Calculated properties

| Crystal | System | Method | Remark | Minimum Ga-O distance between adsorbate Ga and surface O [Å] | Maximum adsorption-induced Ga–C bond length change [Å] |
|---|---|---|---|---|---|
| GaMe3 adsorbed on β-Si3N4(0001) with 6.0 OH and 6.0 NH per nm² | not dissociated, surface concentration 0.67E14 cm-2 | r2SCAN+rVV10 | the surface is metastable, as it has a lower form | 2.20 | 0.025 |
| GaEt3 adsorbed on amorphous SiO2 with 4.1 Si-CH3 per nm² | coverage 0.69 per nm², intact | r2SCAN+rVV10 | one small patch, and a learned potential made the glass | 2.44 | 0.025 |
| GaMe3 adsorbed on amorphous Si2N2O with 1.7 NH2, 3.4 OH and 3.4 NH per nm² | coverage 0.85 per nm², intact | r2SCAN+rVV10 | one small patch, and a learned potential made the glass; the surface is metastable, as it has a lower form | 2.16 | 0.024 |
| GaMe3 adsorbed on hydroxylated monoclinic HfO2(-111), with 2.3 terminal OH, 2.3 bridging OH and 2.3 H2O per nm² | not dissociated, surface concentration 0.76E14 cm-2 | r2SCAN+rVV10 | a bond of the surface opens | 2.06 | 0.043 |
| GaMe3 adsorbed on hydroxylated monoclinic ZrO2(-111), with 4.5 bridging OH per nm² | not dissociated, surface concentration 0.75E14 cm-2 | r2SCAN+rVV10 | a bond of the surface opens | 2.04 | 0.036 |
| GaEt3 adsorbed on hydroxylated hexagonal La2O3(0001), with 10.0 OH per nm² | not dissociated, surface concentration 0.83E14 cm-2 | r2SCAN+rVV10 | one of several forms of this termination; the surface is metastable, as it has a lower form | 2.00 | 0.047 |